{"compound": "wurtzite-stannite ZnCu2GeS4", "system": "(110)-oriented surface", "method": "r²SCAN+rVV10", "surface formation energy [J m-2]": 0.5}
{"compound": "stannite Cu2HgGeTe4", "space_group": "I-42m", "system": "(103) surface", "method": "r²SCAN+rVV10", "surface formation energy [J m-2]": 0.5}